reaction Rh(cod)(Cp)* → Rh(cyclo[CCHCHCHCH])(cod)* + H* on Rh(211) precovered with 7.9 O per nm², 1.78 nm² cell, cod: 1,5-cyclooctadiene by harmonic transition-state theory on RPBE//rev-vdW-DF2 (remark: the surface itself rearranges; the layer rearranges into a higher form than its reference, and a lower one may exist; may be too fast, as any rise to the separated fragments isn't counted) => log10(reaction probability per collision from the gas) at 300 °C, site blocking by the layer ignored -33.6
H2_ads → 2 H_ads on Ir(211) (preadsorbed Cp, 2.2 nm⁻²), simulation cell of 1.82 nm² in the surface plane by harmonic transition-state theory on rev-vdW-DF2 (remark: this method missed its lab check on clean surfaces' barriers; any barrier to entering the layer is left out; the saddle is mainly another motion than the bond's breaking) => log10(reaction probability per collision from the gas) at 300 °C, site blocking by the layer ignored -1.0
CH3OH(ads) → CH3O(ads) + H(ads) on chd-precovered (1.2 nm⁻²) Ru(10-15), 1.69 nm² cell, chd: 1,3-cyclohexadiene by harmonic transition-state theory on RPBE//rev-vdW-DF2 (remark: any barrier to entering the layer is left out) => log10(reaction probability per collision from the gas) at 300 °C, site blocking by the layer ignored -5.5
reaction MoHCp(CO)3* → MoH(cyclo[CCHCHCHCH])(CO)3* + H* on Mo(110) precovered with 11.4 H per nm², simulation cell of 1.75 nm² in the surface plane by harmonic transition-state theory on RPBE//rev-vdW-DF2 (remark: the barrier may be far too high, as the path may not begin at the reactant's lowest pose; may be too fast, as any rise to the separated fragments isn't counted) => log10(reaction probability per collision from the gas) at 300 °C, site blocking by the layer ignored -7.6
the reaction H2O* → OH* + H* on Si-terminated PtSi(011) (axes b < a < c) precovered with 7.6 O per nm², 1.58 nm² cell by harmonic transition-state theory on optB88-vdW//rev-vdW-DF2 (remark: the same calculation in rev-vdW-DF2 missed its lab check on clean surfaces' barriers; the layer has a lower arrangement that the search missed; the surface itself rearranges; counts from the reactant's rearranged layer; may include a further rebuilding of the surface; any barrier to entering the layer is left out; may be too fast, as any rise to the separated fragments isn't counted) => log10(reaction probability per collision from the gas) at 300 °C, site blocking by the layer ignored -0.2
reaction Cu(P(CH3)3)(Cp)* → Cu(Cp)* + P(CH3)3* on Al-terminated θ-CuAl2(001) precovered with 21.9 Cu per nm², simulation cell of 1.83 nm² in the surface plane by harmonic transition-state theory on RPBE//rev-vdW-DF2 (remark: the layer has a lower arrangement that the search missed; the layer is metastable; may be too fast, as any rise to the separated fragments isn't counted) => log10 γ at 300 °C, γ = reaction probability per gas-surface collision -1.3
surface step SiH3CH3* → CH3* + SiH3* on Si-terminated tetragonal WSi2(112) with a preadsorbed Si coverage of 14.5 nm⁻², simulation cell of 1.24 nm² in the surface plane by harmonic transition-state theory on RPBE//rev-vdW-DF2 (remark: the surface itself rearranges; the layer rearranges into a lower form than its reference; the search may have missed a lower arrangement of the layer) => log10 γ at 300 °C, γ = reaction probability per gas-surface collision -19.6
reaction Co(CO)3(NO)* → Co(CO)2(NO)* + CO* on Si-terminated CoSi2(111) whose surface already holds 3.6 CO per nm², simulation cell of 1.12 nm² in the surface plane by harmonic transition-state theory on r²SCAN+rVV10//rev-vdW-DF2 (remark: the same calculation in rev-vdW-DF2 missed its lab check on clean surfaces' barriers; any barrier to entering the layer is left out; may be too fast, as any rise to the separated fragments isn't counted) => log10(reaction probability per collision from the gas) at 300 °C, site blocking by the layer ignored -4.0
bond scission step Co(CH2CHCH2)(CO)3* → Co(CH2CHCH)(CO)3* + H* on the Co/Si-terminated (100) facet of CoSi at an initial coverage of 6.4 Cl* per nm², simulation cell of 1.56 nm² in the surface plane by harmonic transition-state theory on optB88-vdW//rev-vdW-DF2 (remark: the same calculation in rev-vdW-DF2 missed its lab check on clean surfaces' barriers; the barrier may be too high, as the path starts above the reactants' lowest state; the surface itself rearranges; the layer rearranges into a higher form than its reference, and a lower one may exist; any barrier to entering the layer is left out; may be too fast, as any rise to the separated fragments isn't counted) => log10(reaction probability per collision from the gas) at 300 °C, site blocking by the layer ignored -6.8
reaction Al(C2H5)3* → Al(C2H5)2* + C2H5* on Al/Sc-terminated Al3Sc(111) precovered with 2.5 (MeCp) per nm², simulation cell of 2.03 nm² in the surface plane by harmonic transition-state theory on rev-vdW-DF2 (remark: this method missed its lab check on clean surfaces' barriers; the layer rearranges into a higher form than its reference, and a lower one may exist; may include a further rebuilding of the surface; any barrier to entering the layer is left out; may be too fast, as any rise to the separated fragments isn't counted) => log10(reaction probability per collision from the gas) at 300 °C, site blocking by the layer ignored -10.2
fragmentation of surface-bound Ru(CO)5 into Ru(CO)4 and CO adsorbates on Al-terminated RuAl(100) after preadsorption of 16.1 × 10¹⁴ H atoms/cm², simulation cell of 1.61 nm² in the surface plane by harmonic transition-state theory on optB88-vdW//rev-vdW-DF2 (remark: the same calculation in rev-vdW-DF2 missed its lab check on clean surfaces' barriers; any barrier to entering the layer is left out; may be too fast, as any rise to the separated fragments isn't counted) => log10(reaction probability per collision from the gas) at 300 °C, site blocking by the layer ignored 0.0
reaction AlH2(EtCp)* → AlH(EtCp)* + H* on Al-terminated NiAl(100) by harmonic transition-state theory on rev-vdW-DF2 (remark: this method missed its lab check on barriers) => log10 γ at 300 °C, γ = reaction probability per gas-surface collision 0.0
Si3H8(ads) → SiH3SiH2SiH2(ads) + H(ads) on Si-terminated NiSi2(111), CH2CHCH2-precovered at 5.2 nm⁻², simulation cell of 1.15 nm² in the surface plane by harmonic transition-state theory on rev-vdW-DF2 (remark: this method missed its lab check on clean surfaces' barriers; the layer has a lower arrangement that the search missed; the surface itself rearranges; the search may have missed a lower arrangement of the layer; the barrier may be too low, as DFT didn't follow the whole path) => log10(reaction probability per collision from the gas) at 300 °C, site blocking by the layer ignored -16.6
Cl elimination from adsorbed RhCl(CO)2 to adsorbed Rh(CO)2 on Si-terminated RhSi(011) (MnP-type, lattice axes b < a < c) carrying 7.6 I/nm², simulation cell of 1.58 nm² in the surface plane by harmonic transition-state theory on RPBE//rev-vdW-DF2 (remark: any barrier to entering the layer is left out; the saddle is mainly another motion than the bond's breaking; may be too fast, as any rise to the separated fragments isn't counted) => log10(reaction probability per collision from the gas) at 300 °C, site blocking by the layer ignored -16.4
reaction Ti(CH3)2Cp2* → Ti(CH3)Cp2* + CH3* on Si-terminated C54-TiSi2(111) precovered with 3.9 N(CH3)2 per nm², simulation cell of 1.82 nm² in the surface plane by harmonic transition-state theory on RPBE//rev-vdW-DF2 (remark: the search may have missed a lower arrangement of the layer; may be too fast, as any rise to the separated fragments isn't counted) => log10(reaction probability per collision from the gas) at 300 °C, site blocking by the layer ignored -21.5
reaction Mo((CH3)3CN)2(N(CH3)2)2* → Mo((CH3)3CN)2(CH3NCH2)(N(CH3)2)* + H* on Si-terminated tetragonal MoSi2(112) precovered with 19.4 Mo per nm², simulation cell of 1.65 nm² in the surface plane by harmonic transition-state theory on rev-vdW-DF2 (remark: this method missed its lab check on clean surfaces' barriers; only an estimate, as no saddle converged; may be too fast, as any rise to the separated fragments isn't counted) => log10 γ at 300 °C, γ = reaction probability per gas-surface collision 0.0
the reaction SiH2I2* → SiHI2* + H* on Si-terminated NbSi2(10-12) precovered with 5.2 I per nm², 1.53 nm² cell by harmonic transition-state theory on r²SCAN+rVV10//rev-vdW-DF2 (remark: the same calculation in rev-vdW-DF2 missed its lab check on clean surfaces' barriers; the surface itself rearranges; any barrier to entering the layer is left out) => log10(reaction probability per collision from the gas) at 300 °C, site blocking by the layer ignored -5.1